Calculated properties

gas-phase reaction Ta(CH3O)5 → TaH(CH3O)4 + HCHO; r2SCAN-D4//PBE0-D3(BJ) (remark: not checked against measurements); Δ_rH(298 K) 223.5 kJ mol⁻¹
amorphous Al2O3 film with Mo(110) top and bottom electrodes and 6.2 × 10¹⁴ cm⁻² of extra oxygen, Mo atom (bonded to 1 O at 2.21 Å, 8 Mo at 2.53 to 3.30 Å and 1 Al at 2.78 Å; 2.0 Å from the defect's centre; in the electrode's outer plane) at an O vacancy (1.2 Å outside the electrode's outer plane) in a stack; DFT-r2SCAN (remark: one small model of the interface; the stack has a lower, rebuilt form); ground-state Bader charge of Mo 0.07 e
Cl⁻ + ZrF2Cl⁺ ion-pair channel of gas-phase ZrF2Cl2 under electron impact; ωB97M-V//ωB97X-D3(BJ) (remark: not checked against measurements); thermochemical onset at 0 K 9.32 eV
electron-induced loss of a singly charged chlorine cation from gas-phase CFClBr2 leaving neutral CFBr2 and 2 free electrons; ωB97M-V//ωB97X-D3(BJ); thermochemical onset at 0 K 16.22 eV